DFT results

Crystal; System; Method; Remark; Result
amorphous SiO2 with 4.1 OH per nm²; reaction O-H* + APTES → O-Si(OEt)2(C3H8N)* + EtOH (APTES = (3-aminopropyl)triethoxysilane), 1.45 nm² cell; r2SCAN+rVV10; "one patch of a glass that a learned potential made; the slab has a lower form"; "atoms-in-molecules (AIM) charge of the reacting H atom at the transition state 0.64 e; atoms-in-molecules (AIM) charge of the reacting Si atom at the transition state 3.17 e"
hydroxylated α-Al2O3(0001), with 15.3 bridging OH per nm²; reaction O-H* + HfBr4 → O-HfBr3* + HBr (first ligand exchange), 1.37 nm² cell; r2SCAN+rVV10; -; "Bader partial charge of the reacting hydrogen atom at the transition state 0.35 e; Bader partial charge of the reacting hafnium atom at the transition state 2.51 e; Bader partial charge of the reacting bromine atom at the transition state -0.43 e"
H-covered AlN(0001); "reaction Al(CH3)3(g) + H* → Al(CH3)2* + CH4(g) (exchange with a surface group; the molecule's C atom bonds to the surface group's H atom, and the rest of the molecule stays on the surface) at a surface Al atom, H on three top atoms in four, 1.00 nm² cell"; r2SCAN+rVV10; other bonds change too; "Bader partial charge of the reacting hydrogen atom at the transition state -0.81 e; Bader partial charge of the reacting carbon atom at the transition state -0.50 e"
OH- and NH-terminated β-Si3N4(0001) (6.0 OH/nm², 6.0 NH/nm²); reaction O-H* + MoF6 → O-MoF5* + HF, in-plane cell area 1.50 nm²; r2SCAN+rVV10; the slab has a lower form; "atoms-in-molecules (AIM) charge of the reacting H atom at the transition state 0.68 e; atoms-in-molecules (AIM) charge of the reacting Mo atom at the transition state 3.15 e; atoms-in-molecules (AIM) charge of the reacting F atom at the transition state -0.73 e"
amorphous HfO2 with 6.7 OH per nm²; "reaction O-H* + HfCp(NMe2)3 → O-Hf(C5H5)(NMe2)2* + HNMe2 (HfCp(NMe2)3 = (cyclopentadienyl)tris(dimethylamido)hafnium) at a full inhibitor layer of HCOOH (bound by HCOOH + OH* → CHO2* + H2O; 6.7 per nm²), less one molecule per cell,, 1.19 nm² cell"; r2SCAN+rVV10; "a surface atom is drawn up, over an unknown barrier; one patch of a glass that a learned potential made; other bonds change too"; "atoms-in-molecules (AIM) charge of the reacting H atom at the transition state 0.56 e; atoms-in-molecules (AIM) charge of the reacting Hf atom at the transition state 2.48 e; atoms-in-molecules (AIM) charge of the reacting N atom at the transition state -1.24 e"
unpassivated Mo(110) surface; "reaction Et* + H* → C2H6 (ligand's removal by adsorbed hydrogen; following C2H6 → Et* + H*), in-plane supercell area 1.12 nm²"; r2SCAN+rVV10; -; Bader partial charge of the reacting hydrogen atom at the transition state -0.22 e
clean (111) facet of Cu; "reaction AcOH → OAc* + H* (by O-H scission; AcOH = acetic acid), in-plane cell area 0.88 nm²"; r2SCAN+rVV10; -; atoms-in-molecules (AIM) charge of the reacting H atom at the transition state 0.04 e
TiN(111) terminated by a full O overlayer where the next N plane would sit, with one H per three O; reaction O-H* + TiCl4 → O-TiCl3* + HCl, in-plane cell area 0.93 nm²; r2SCAN+rVV10; a structure isn't fully relaxed; "atoms-in-molecules (AIM) charge of the reacting H atom at the transition state 0.40 e; atoms-in-molecules (AIM) charge of the reacting Ti atom at the transition state 2.05 e; atoms-in-molecules (AIM) charge of the reacting Cl atom at the transition state -0.42 e"